{"formula": "a-SiO₂ (4.1 Si-CH₃/nm²)", "case": "C atom (in a molecule with no bond to the surface; bonded to 2 H, C and Si) of intact adsorbed (3-aminopropyl)triethoxysilane, coverage 0.69 per nm²", "xc": "HSE06 ΔSCF on r2SCAN+rVV10 geometries", "remark": "its lab check passed, but had no case like this; one small patch, and a learned potential made the glass", "C 1s core-electron binding energy (CEBE) from the adsorbate-free substrate's vacuum level on a scale anchored to one measured line [eV]": 288.86}
{"formula": "bare Ir(111)", "case": "C atom (bonded to H, 2 C and Ir; one of 6 alike) of intact adsorbed (1,3-cyclohexadiene)(methylcyclopentadienyl)iridium, coverage 0.98 per nm²", "xc": "r2SCAN ΔSCF on r2SCAN+rVV10 geometries", "remark": "its lab check passed, but had no case like this; partly dissociated, with a bond stretched by over 18%", "C 1s core-level binding energy relative to E_F (calibrated against one experimental peak) [eV]": 284.48}
{"formula": "bare α-Al2O3(0001)", "case": "C atom (bonded to H, C and S; C-C 1.36 Å, C-S 1.71 Å) of intact adsorbed thiophene, coverage 0.73 per nm²", "xc": "r2SCAN ΔSCF on r2SCAN+rVV10 geometries", "remark": "its lab check passed, but had no case like this", "C 1s core-electron binding energy (CEBE) from the adsorbate-free substrate's vacuum level on a scale anchored to one measured line [eV]": 290.77}
{"formula": "gaseous 1-methoxy-2-methyl-2-propanol (Hmmp)", "case": "C atom (bonded to 2 H, O and C), isolated molecule", "xc": "HSE06 ΔSCF on r2SCAN+rVV10 geometries", "C 1s binding energy (referenced to the vacuum level, calibrated to one measured line) [eV]": 291.97, "XPS chemical shift of C 1s vs. C bonded to 4 H in CH₄(g) [eV]": 1.13}
{"formula": "gaseous (tert-butylimido)tris(diethylamido)tantalum (Ta(NtBu)(NEt2)3)", "case": "C atom (bonded to 3 H and C; C-C 1.53 Å; one of 3 alike), isolated molecule", "xc": "RPBE ΔSCF on r2SCAN+rVV10 geometries", "remark": "its lab check passed, but lacked some of these elements", "C 1s binding energy (referenced to the vacuum level, calibrated to one measured line) [eV]": 289.65, "XPS chemical shift of C 1s vs. C bonded to 4 H in CH₄(g) [eV]": -1.19}
{"formula": "gaseous (bis(trimethylsilyl)amido)diethylindium (InEt2(hmds))", "case": "C atom (bonded to 3 H and C; one of 2 alike), isolated molecule", "xc": "r2SCAN ΔSCF on r2SCAN+rVV10 geometries", "remark": "its lab check passed, but lacked some of these elements", "C 1s binding energy (referenced to the vacuum level, calibrated to one measured line) [eV]": 290.22, "XPS chemical shift of C 1s vs. C bonded to 4 H in CH₄(g) [eV]": -0.62, "C 1s BE shift, initial-state part (reference: C bonded to 4 H in gas-phase CH₄) [eV]": 0.32, "screening contribution to the C 1s binding energy shift with respect to C bound to 4 H atoms in gaseous CH₄ [eV]": -0.94}
{"formula": "Ta(110) (clean surface)", "case": "C atom (in C8H10O2Ru; bonded to 2 H, C and Ru; one of 2 alike) of the adsorbed product of the step Ru(dmbd)(CO)3 → Ru(dmbd)(CO)2* + CO* (dmbd = 2,3-dimethylbutadiene), coverage 0.81 per nm²", "xc": "r2SCAN ΔSCF on r2SCAN+rVV10 geometries", "remark": "its lab check passed, but had no case like this; the product may have lower forms", "C 1s core-level binding energy relative to E_F (calibrated against one experimental peak) [eV]": 283.61}
{"formula": "(2×1)-reconstructed Si(100) surface with each dimer atom capped by one Cl", "case": "C atom (in C2H4O; bonded to H, O and C, and to Si of the surface) of reacted MeCHO (inserted into a surface Si-Si bond), coverage 0.85 per nm²", "xc": "r2SCAN ΔSCF on r2SCAN+rVV10 geometries", "remark": "other products may be lower", "C 1s core-electron binding energy (CEBE) from the adsorbate-free substrate's vacuum level on a scale anchored to one measured line [eV]": 290.93}
{"formula": "amorphous HfO₂ with 6.7 OH groups/nm²", "case": "C atom (bonded to H, N and 2 C; one of 2 alike) of intact adsorbed SiH3(NiPr2), coverage 0.84 per nm²", "xc": "r2SCAN ΔSCF on r2SCAN+rVV10 geometries", "remark": "its lab check passed, but had no case like this; one small patch, and a learned potential made the glass", "C 1s core-electron binding energy (CEBE) from the adsorbate-free substrate's vacuum level on a scale anchored to one measured line [eV]": 290.55}
{"formula": "Mo(110) (clean surface)", "case": "C atom (in C5H5Co; bonded to H, 2 C and Co; one of 5 alike) of the adsorbed product of the step Co(C5H5)(CO)* → Co(C5H5)* + CO* (earlier: CoCp(CO)2 dissociates at its bond to CO), coverage 0.89 per nm²", "xc": "r2SCAN ΔSCF on r2SCAN+rVV10 geometries", "remark": "its lab check passed, but had no case like this; the product may have lower forms", "C 1s core-level binding energy relative to E_F (calibrated against one experimental peak) [eV]": 284.23}
{"formula": "O(2×2)/Ru(0001) surface with hcp-site O at 1/4 ML coverage", "case": "C atom (bonded to N and 2 C; 2.8 Å above the adsorbate-free surface's top heavy atom) of intact adsorbed benzotriazole, coverage 0.99 per nm²", "xc": "RPBE ΔSCF on r2SCAN+rVV10 geometries", "remark": "its lab check passed, but had no case like this", "C 1s core-level binding energy relative to E_F (calibrated against one experimental peak) [eV]": 285.68}
{"formula": "NiAl(110) (clean surface)", "case": "C atom (bonded to 3 H and C; one of 2 alike) of intact adsorbed AlMe2(OiPr), coverage 1.08 per nm²", "xc": "RPBE ΔSCF on r2SCAN+rVV10 geometries", "remark": "its lab check passed, but had no case like this", "C 1s core-level binding energy relative to E_F (calibrated against one experimental peak) [eV]": 284.61}
{"formula": "bare W(110)", "case": "C atom (in C8H22MoN4; bonded to 2 H and N, and to 3 W of the surface; one of 2 alike) of reacted Mo(NMe2)4 (split into C8H22MoN4 (on W) and 2 × H (on W)), coverage 0.88 per nm²", "xc": "r2SCAN ΔSCF on r2SCAN+rVV10 geometries", "remark": "its lab check passed, but had no case like this; other products may be lower", "C 1s core-level binding energy relative to E_F (calibrated against one experimental peak) [eV]": 285.08}
{"formula": "gaseous 1,3-dimethylimidazol-2-ylidene (IMe)", "case": "C atom (bonded to 2 N), isolated molecule", "xc": "HSE06 ΔSCF on r2SCAN+rVV10 geometries", "C 1s binding energy (referenced to the vacuum level, calibrated to one measured line) [eV]": 290.24, "XPS chemical shift of C 1s vs. C bonded to 4 H in CH₄(g) [eV]": -0.60}
{"formula": "gaseous tris(trimethylsilyl)antimony (Sb(SiMe3)3)", "case": "C atom (bonded to 3 H and Si; one of 9 alike), isolated molecule", "xc": "r2SCAN ΔSCF on r2SCAN+rVV10 geometries", "remark": "its lab check passed, but lacked some of these elements", "C 1s binding energy (referenced to the vacuum level, calibrated to one measured line) [eV]": 289.54, "XPS chemical shift of C 1s vs. C bonded to 4 H in CH₄(g) [eV]": -1.30, "C 1s BE shift, initial-state part (reference: C bonded to 4 H in gas-phase CH₄) [eV]": -0.04, "screening contribution to the C 1s binding energy shift with respect to C bound to 4 H atoms in gaseous CH₄ [eV]": -1.26}
{"formula": "gaseous tetrakis(dimethylamido)titanium (Ti(NMe2)4)", "case": "C atom (bonded to 3 H and N; one of 8 alike), isolated molecule", "xc": "PBEsol ΔSCF on r2SCAN+rVV10 geometries", "C 1s binding energy (referenced to the vacuum level, calibrated to one measured line) [eV]": 290.75, "XPS chemical shift of C 1s vs. C bonded to 4 H in CH₄(g) [eV]": -0.09}
{"formula": "clean, distorted cubic TaN(100) surface", "case": "C atom (in C4F6; bonded to F and 2 C; one of 2 alike) of reacted octafluorocyclobutane (split into C4F6 (on Ta) and 2 × F (on Ta)), coverage 0.65 per nm²", "xc": "PBEsol ΔSCF on r2SCAN+rVV10 geometries", "remark": "its lab check passed, but had no case like this; the thin slab distorts; the surface is metastable, as it has a lower form; the slab is probably too thin, so it may be 0.4 eV off; other products may be lower", "C 1s core-level binding energy relative to E_F (calibrated against one experimental peak) [eV]": 287.78}
{"formula": "RuAl(110) (clean surface)", "case": "C atom (bonded to 2 H and C, and to 2 Ru of the surface; one of 2 alike) of intact adsorbed (2,4-dimethylpentadienyl)(ethylcyclopentadienyl)ruthenium, coverage 1.00 per nm²", "xc": "RPBE ΔSCF on r2SCAN+rVV10 geometries", "remark": "its lab check passed, but had no case like this; partly dissociated, with a bond stretched by over 18%", "C 1s core-level binding energy relative to E_F (calibrated against one experimental peak) [eV]": 284.22}
{"formula": "Rh(111) (clean surface)", "case": "C atom (bonded to 2 H and 2 C; C-C 1.52 Å) of intact adsorbed BuSH, coverage 1.01 per nm²", "xc": "r2SCAN ΔSCF on r2SCAN+rVV10 geometries", "remark": "its lab check passed, but had no case like this; at best metastable, as a reacted form is lower", "C 1s core-level binding energy relative to E_F (calibrated against one experimental peak) [eV]": 284.61}